First-principles data

- Sc6Co3In2Ga (space group Cmmm): LDA magnetic moment 0.14 μB/atom
- Mn3Ge4S3Se4 (space group R3m): GGA-PBEsol (remark: not the ground state) magnetic moment 1.01 μB/atom